Calculated properties

Ge-Si bond oxidation by H$_{2}$O$_{2}$ + HF in water (SiGe, cluster model Ge(OH)$_{3}$-SiH$_{3}$), 3 extra explicit water molecules, etchant 1 M with components pre-complexed, non-lowest alternative, multi-step oxidation; LC-ωPBE-D3(BJ)/SMD//B3LYP-D4 (remark: this method missed its lab check; rough, as a constrained structure stands in for a saddle; ωB97M-V's barriers for Ge and SiGe are far above those from measured etch rates); maximum Gibbs energy rise from the reactants or any minimum to a later transition state at 25 °C: 105.0 kJ/mol
wurtzite gallium mononitride (P6$_{3}$mc), complex formed by B replacing Ga and a Be interstitial defect, energetically preferred configuration in each charge state; hybrid DFT (HSE06) (remark: not checked against measurements); ε(2+/0) − E$_{v}$: 2.88 eV; ∂(ε(+2/0) − E$_{VBM}$)/∂P: 16 meV/GPa; linear pressure coefficient of E$_{CBM}$ − ε(+2/0): 22 meV/GPa
the gas-phase ligand exchange NbI5 + Al(C2H5)3 → Nb(C2H5)I4 + Al(C2H5)2I; ωB97M-V on a saddle from the learned potential OrbMol-v2 (remark: not checked against measurements; DFT didn't confirm this saddle); saddle-point electronic energy relative to the reactant asymptote on the singlet PES (step 2 of 2): -68.6 kJ/mol
reaction Al(C2H5)(Cp)* → Al(Cp)* + C2H5* on Al/Cu-terminated η2-CuAl(001) (axes b < c < a); rev-vdW-DF2 (remark: this method missed its lab check); intrinsic activation energy of the surface step, from the adsorbed reactant: 0.31 eV